Simulation summary

## 3C-SiC [F-43m, cubic], Fe on the Si site, neutral, defect concentration 1 × 10²⁰ cm⁻³
r²SCAN + T-matrix and Boltzmann transport results
remark: this method missed its lab check; may not be converged in the phonon mesh
lattice thermal conductivity suppression (1 − κL/κL,0) at 300 K: 43 %
thermal resistivity increment ΔW (300 K): 1.5 m K/kW